Simulation summary

Compound	Symmetry	System	Method	Remark	Result	experiment
Cu3Ag3Al2	Pmm2	-	HSE06	-	volume 15 Å³/atom	-
V2GaC	R3m	-	r²SCAN	-	lattice constant a 2.898 Å; lattice constant c 19.40 Å; density 6.480 g/cm³; mean distance to the nearest neighbour 2.181 Å; mean distance from C to its 6 nearest neighbours 2.014 Å	V2GaC (P63/mmc): density 6.39 g/cm³ (theoretical density from lattice parameters)
LaAgOSe	P4/nmm	(100) surface plane, 8.2 Å film	GGA-PBEsol	-	surface energy 0.9 J/m2	-
Nb2IrAl3	P63/mmc	-	HSE06	doubtful: it includes the strain energy of another functional's geometry	formation energy -0.7 eV/atom	-
CaNiPN	P4/nmm	-	PET-OMat-S (machine-learned potential)	-	volume 14 Å³/atom	-
AgSO4	P-1	neutral O vacancy (site 4 of 4), 36-atom cell, from the pure elements	r2SCAN+D3(BJ)	doubtful: it includes the strain energy of another functional's geometry	formation energy 1.8 eV	-
NaCl-type InAs	-	Si at the As position, 1 in 16	r2SCAN+D3(BJ)+SOC	-	substitution energy 1.3 eV	-
Mo3InS3	P63/m	(0001) surface plane, 11.1 Å film	PET-MAD-S 1.6 (machine-learned potential)	-	surface energy 1.1 J/m2	-
RhSbSe4	C2/m	free-standing 2D crystal, 3 layers	HSE06+D3	-	mean distance to the nearest neighbour 2.504 Å; height between the outermost atoms 14.94 Å; mean spacing of the layers 5.978 Å	-
BaW4O12	Im-3m	Mo at the W position, 1 in 8	HSE06	doubtful: it includes the strain energy of another functional's geometry	substitution energy 0.9 eV	-
Cu3Au-type MgPt3	-	(111) surface plane, 4.5 Å film	PET-OMat-S (machine-learned potential)	-	surface energy 1.5 J/m2	-
TaSn2S6	C2/m	free-standing 2D crystal, 2 layers	GGA-PBEsol	-	density of states within about 0.2 eV of the Fermi level 0.182 states/eV per atom	-
Fe2NiGa	F-43m	(110) surface plane, 4.0 Å film	r²SCAN	-	work function 4.8 eV	-
SrNiSi2	R-3m	-	LDA	-	calculated band gap 0.0 eV	-
Sc4PtCu2Ga	R-3m	-	r2SCAN+SOC	-	density of states within about 0.2 eV of the Fermi level 0.640 states/eV per atom	-
CaMgSbI	R-3m	free-standing 2D crystal, 2 layers	HSE12+SOC	-	electron affinity 3.4 eV	-